ordered CdSe0.8Te0.2 (I-4), neutral cadmium vacancy (V_Cd) (next to 4 Se), vs. pure elements, 30 atoms/cell | BEEF-vdW (remark: doubtful: it includes the strain energy of another functional's geometry) | formation energy: 2.89 eV
K2S4SrTh (P2/m), neutral potassium vacancy (V_K) (site 1 of 2), vs. pure elements, 48 atoms/cell | HSE (remark: doubtful: it includes the strain energy of another functional's geometry) | formation energy: 3.94 eV
ordered Hf1.5Zr0.5CN (C2/m), neutral carbon vacancy (V_C), vs. pure elements, 32 atoms/cell | r²SCAN | formation energy: 2.13 eV
Mg4RbSb3 (R-3m), neutral antimony vacancy (V_Sb) (4-fold site), vs. pure elements, 32 atoms/cell | GGA-PBEsol | formation energy: 2.48 eV
W3VS4Se4 (Cm), neutral W vacancy (site 1 of 3), 24-atom cell, from the pure elements | MACE-MPA-0 (machine-learned potential) (remark: doubtful: it includes the strain energy of another functional's geometry) | formation energy: 3.72 eV
IrMg3Zn8 (P3m1), neutral antisite zinc on the magnesium sublattice (Zn_Mg) (next to 3 Ir, 1 Mg and 12 Zn), vs. pure elements, 36 atoms/cell | HSE (remark: doubtful: it includes the strain energy of another functional's geometry) | formation energy: 0.74 eV
InGa3AlN5 (Imm2), neutral In vacancy, 50-atom cell, from the pure elements | TM (remark: doubtful: it includes the strain energy of another functional's geometry) | formation energy: 5.25 eV
AsFrSe3 (P21), neutral francium vacancy (V_Fr), vs. pure elements, 30 atoms/cell | r²SCAN | formation energy: 3.80 eV
AuPd9Sn2 (P4/mmm), neutral tin vacancy (V_Sn), vs. pure elements, 24 atoms/cell | r²SCAN | formation energy: 3.31 eV
Po (R-3m), neutral C interstitial, 32-atom cell, from the pure elements | HSE (remark: doubtful: it includes the strain energy of another functional's geometry) | formation energy: 5.80 eV
AlAs7Ga5In (R3m), neutral arsenic vacancy (V_As) (site 7 of 7), vs. pure elements, 42 atoms/cell | HSE (remark: doubtful: it includes the strain energy of another functional's geometry) | formation energy: 4.01 eV
Al2InN4Y (I-4), neutral interstitial hydrogen atom (H_i), vs. pure elements, 40 atoms/cell | DFT-LDA (remark: doubtful: it includes the strain energy of another functional's geometry) | formation energy: 0.90 eV